The reaction O-H* + Ru(cymene)(chd) → O-Ru(chd)(cymene·H)* (Ru(cymene)(chd) = (1,3-cyclohexadiene)(p-cymene)ruthenium) at a full inhibitor layer of acetic acid (bound by AcOH + OH* → C2H3O2* + H2O; 0.7 per nm²) on methyl-functionalized amorphous SiO2 (model of SiOCH) with 2.8 Si-CH3/nm² and 1.4 OH/nm² (1.45 nm² periodic slab model) was studied in HSE06-D3(BJ)//r2SCAN+rVV10 (remark: not checked against measurements; an unconfirmed saddle; one patch of a glass that a learned potential made; the slab may have a lower form), where its energy of the transition state with respect to the separated reactants equals 1.49 eV, its barrier height measured from the adsorbed state equals 2.38 eV and its ΔETS = ETS(with inhibitor) − ETS(without inhibitor), best site on each surface equals 0.65 eV.